| Crystal | Space group | Case | Method | Remark | Result |
|---|---|---|---|---|---|
| anatase-type TiO2 with Ti-site co-doping by 1 Er and 1 Ta per 8 formula units | - | stress-free P1 structure, lowest-energy arrangement identified, parent anatase axes, a ≤ b | DFT (LDA) | the same calculation in r2SCAN+rVV10 missed its lab check; the cell is polar, so this may be a frozen ferroelectric's response | soft-mode frequency along the a axis 146 cm⁻¹; b-axis soft-mode frequency 32 cm⁻¹; wavenumber of the soft transverse optical phonon polarised along c 269 cm⁻¹; soft-mode fraction of the ionic dielectric constant along a 0.16; ratio of the soft-mode dielectric strength to the ionic permittivity along b 0.40; relative weight of the soft mode in the phonon part of the permittivity (E ∥ c) 0.20 |
| hydroxylated (-111) surface of monoclinic HfO2, bearing 2.3 terminal and 2.3 bridging OH groups per square nanometre | - | reaction O-HfBr3* + H2O → O-HfBr2(OH)* + HBr (co-reactant's ligand exchange; following O-H* + HfBr4 → O-HfBr3* + HBr; the grafted Hf is bonded to two O and one OH of the surface), surface cell area 1.31 nm² | r²SCAN+rVV10 | not checked against measurements | precursor-state adsorption energy before reaction (negative = bound) -1.75 eV |
| Si(111) terminated with one H per outermost Si atom | - | etch step (*Si)GeCl3 + H(g) → *Si• + GeHCl3(g) (H• breaking the last Ge-Si back bond, from the Ge side), surface unit cell of 1.15 nm² | r²SCAN+rVV10 | this method missed its lab check on barriers; semilocal DFT tends to lower or remove radicals' barriers; the saddle covers only a later part of the step | relative energy of the transition state, with the separated reactants as zero -0.21 eV |
| α-quartz SiO2 | P3221 | interstitial K, net spin 1 μB at charge 0 and 0 μB at charge -1, in a metastable form at charge 0 | hybrid DFT (HSE06) | one charge is never the lowest (negative U) | mass-weighted atomic displacement between the relaxed 0 and -1 charge states 6.20 amu^½ Å; max. atomic displacement, 0/-1 0.44 Å |
| adsorbed C2H2 on Si-terminated tetragonal WSi2(112) | - | - | detailed balance with unit sticking on RPBE//rev-vdW-DF2 | the same calculation in rev-vdW-DF2 missed its lab check on binding energies | log₁₀ of the desorption rate coefficient in s⁻¹ at 200 °C 1.2; log₁₀ of the desorption rate coefficient in s⁻¹ at 300 °C 4.0; log₁₀ of the desorption rate coefficient in s⁻¹ at 400 °C 6.0 |
| NH adsorbate layer on Si-terminated PtSi(011), indexed with b < a < c | - | 1.58 nm² surface supercell | r²SCAN+rVV10//rev-vdW-DF2 | not checked against measurements; the surface itself rearranges; lies above a mixture of thinner and denser layers in rev-vdW-DF2; may be far too high, as forms that rebuild the surface were set aside | average formation energy per adsorbate at a coverage of 2.5 nm⁻², relative to gas-phase NH3 and H2 0.34 eV |
| orthorhombic Al3Ni | No. 62 | 0.2 at% Al above stoichiometry | RPBE + transition-state theory with r²SCAN vibrations | the same calculation in r2SCAN missed its lab check on diffusion in compounds; leaves out a mechanism that could be faster; a lower path may exist | activation energy for net-transport (non-tracer) diffusion of whole formula units along the a axis at 300 °C 2.37 eV; log10 D_a of whole formula units (D_a in cm²/s, net transport along a, not tracer) at 100 °C -33.3; log10 D_a of whole formula units (D_a in cm²/s, net transport along a, not tracer) at 300 °C -22.2; log10 D_a of whole formula units (D_a in cm²/s, net transport along a, not tracer) at 400 °C -19.1 |
| clean (100) surface of TiN | - | reaction Si(nPr)Cl3 → Si(nPr)Cl2* + Cl* (Si(nPr)Cl3 = trichloro(propyl)silane), A = 1.16 nm², P = 10 Pa | transition-state theory on r²SCAN+rVV10 | this method missed its lab check on sticking probabilities; the product can fall back, so it assumes a further step that takes 1 s | log10 of the site-normalised net rate (s⁻¹) at 150 °C, parallel reactions not considered 3.0; log10 of the site-normalised net rate (s⁻¹) at 250 °C, parallel reactions not considered 2.5; log10 of the site-normalised net rate (s⁻¹) at 350 °C, parallel reactions not considered 1.9; log10 of the site-normalised net rate (s⁻¹) at 450 °C, parallel reactions not considered 0.0 |
| freestanding (101)-oriented rutile TiO2 (P42/mnm) film 6 cation layers thick | - | 2×1 cell, with 1 × (O replaced by 2 F) on each face per 50 Å² cell | r²SCAN+rVV10 | not checked against measurements | average metal–oxygen bond distance for surface O bonded to 3 cations 1.99 Å; average Bader charge of surface O_3c -1.20 e |
| MoO2Br2* → MoO2Br* + Br* on Mo(110) precovered with 10.7 NH/nm² | - | 1.12 nm² surface supercell | harmonic transition-state theory on rev-vdW-DF2 | this method missed its lab check on clean surfaces' barriers; the layer rearranges into a higher form than its reference, and a lower one may exist; the barrier may be far too high, as the path may not begin at the reactant's lowest pose; the saddle has no imaginary mode on a rigid slab; may be too fast, as any rise to the separated fragments isn't counted | log10 k_f(200 °C) in s⁻¹ 3.0; log10 k_f(300 °C) in s⁻¹ 4.5; log10 k_f(400 °C) in s⁻¹ 5.6 |
| (H2)_i in low-density a-InGaZnO4 (ρ = 5.24 g cm⁻³) | - | Fermi level at the CBM, referenced to gas-phase H2 | HSE06 (relaxed in HSE06) | a learned potential made the glass; not checked against measurements | site-to-site standard deviation of the formation energy E_f of undissociated H2 beside voids (charge 0) 0.03 eV |
| bond scission in a free CoCl(CO)2 molecule to form CoCl(CO) and CO | - | - | r²SCAN-D4//ωB97X-D3(BJ) | not checked against measurements | BDE(0 K) 1.25 eV |